{"formula": "MnP-type tungsten phosphide", "sg": "Pnma", "case": "bromine incorporated on the phosphorus sublattice, 1/16 substitution", "xc": "r2SCAN+D3(BJ)", "substitution energy [eV]": 4.01}
{"formula": "CoB2SnO6", "sg": "R-3", "case": "antimony incorporated on the tin sublattice, 1/4 substitution", "xc": "r²SCAN", "remark": "doubtful", "net spin moment of the cell [μB]": 11}
{"formula": "WCo", "sg": "R-3m", "xc": "PBEsol+DMFT", "largest lasting moment of a d shell in the paramagnet [μB]": 0.413, "largest instantaneous moment of a d shell [μB]": 1.542, "mass enhancement of the quasiparticles": 1.581}
{"formula": "Si2Te2I", "sg": "P-1", "case": "nanosheet, 4 monolayers", "xc": "SCAN", "electron affinity [eV]": 3.40}
{"formula": "Nb4Rh5As5", "sg": "I-4", "case": "antimony incorporated on the arsenic sublattice (8-fold site), 1/15 substitution", "xc": "HSE", "calculated widest gap near the Fermi level [eV]": 1.442, "calculated gap between filled and empty levels [eV]": 1.442}
{"formula": "Mn2FePtNi2", "sg": "P4mm", "xc": "r²SCAN", "density of states within about 0.2 eV of the Fermi level [states/eV per atom]": 0.509, "spin polarisation near the Fermi level [%]": -44.65, "largest spin moment on one atom [μB]": 3.943}
{"formula": "HfTi4NbN6", "sg": "P4mm", "xc": "r²SCAN", "lattice constant a [Å]": 3.064, "lattice constant c [Å]": 12.97}
{"formula": "NiRh3Al8", "sg": "Pm-3m", "xc": "HSE", "remark": "doubtful: it includes the strain energy of another functional's geometry", "energy of formation [eV per atom]": -0.74}
{"formula": "ordered Zr0.5Ti0.5O2", "sg": "C2/m", "case": "(001) surface, film 7.2 angstroms in thickness", "xc": "r²SCAN", "mean distance to the nearest neighbour [Å]": 1.932, "distance between the film's outermost nuclei [Å]": 7.225, "shortest distance between two atoms [Å]": 1.853}
{"formula": "ScPdAuAg", "sg": "I-4m2", "case": "(100) surface, film 4.0 angstroms in thickness", "xc": "GGA-PBEsol", "surface energy [J/m²]": 1.51}
{"formula": "Ca2Ag3AlSn4", "sg": "C222", "case": "lead incorporated on the tin sublattice (site 3 of 3), 1/12 substitution", "xc": "GGA-PBEsol", "substitution energy [eV]": 0.57}
{"formula": "BaSrNiMoO6", "sg": "F-43m", "xc": "GGA-PBEsol", "transverse speed of sound in a polycrystal [km/s]": 3.451, "elastic Debye temperature [K]": 496.0}
{"formula": "Sr3Zn2Sn4", "sg": "C2/m", "xc": "GGA-PBEsol", "density of states within about 0.4 eV of the Fermi level [states/eV per atom]": 0.282}
{"formula": "Mg2PdNi", "sg": "P4/mmm", "case": "Al substituting for Mg, 1 in 16", "xc": "GGA-PBEsol", "density of states within about 0.4 eV of the Fermi level [states/eV per atom]": 0.367}
{"formula": "Y2CoMnO6", "sg": "P2_1/c", "case": "(010) surface, film 5.6 angstroms in thickness", "xc": "HSE12s", "largest spin moment on one atom [μB]": 3.416}
{"formula": "Au3In", "sg": "Pm-3m", "case": "neutral gold self-interstitial, 32-atom simulation cell", "xc": "r²SCAN", "largest shift of a host atom [Å]": 0.520}
{"formula": "BaMgBiF", "sg": "P4/nmm", "case": "chlorine incorporated on the fluorine sublattice, 1/8 substitution", "xc": "r²SCAN", "lattice constant a [Å]": 4.699, "lattice constant c [Å]": 10.03, "mean distance from the doped site to its 4 nearest neighbours [Å]": 2.945, "change in volume per atom [%]": 2.790}
{"formula": "Ag8Ge", "sg": "I4/mmm", "case": "(100) surface, film 17.2 angstroms in thickness", "xc": "HSE", "remark": "doubtful: it includes the strain energy of another functional's geometry", "surface energy [J/m²]": 0.89}
{"formula": "Sc4As3S", "sg": "Cmmm", "case": "vanadium incorporated on the scandium sublattice (next to 4 As and 2 S), 1/16 substitution", "xc": "SevenNet-0 (machine-learned potential)", "substitution energy [eV]": 2.78}
{"formula": "copper(II) bromide (CuBr2)", "sg": "C2/m", "case": "nanosheet, 1L", "xc": "r2SCAN+rVV10", "density of states within about 0.2 eV of the Fermi level [states/eV per atom]": 0.903}
{"formula": "Au8Ag3Al2", "sg": "Cmmm", "case": "(010) surface, film 22.4 angstroms in thickness", "xc": "HSE12", "calculated band gap [eV]": 0.00}
{"formula": "rhodium(III) bromide (RhBr3)", "sg": "C2/m", "case": "nanosheet, 4 monolayers", "xc": "r2SCAN+D3(BJ)", "cleavage energy [J/m²]": 0.26}
{"formula": "Pt2CuAl", "sg": "P4/mmm", "case": "antimony incorporated on the copper sublattice, 1/8 substitution", "xc": "r²SCAN", "lattice constant a [Å]": 3.982, "lattice constant c [Å]": 3.559, "mean distance from the doped site to its 12 nearest neighbours [Å]": 2.797, "change in volume per atom [%]": 2.596}
{"formula": "ordered FeCoSi0.5Ge0.5", "sg": "Pmn2_1", "xc": "HSE", "volume [Å³ per atom]": 12.1}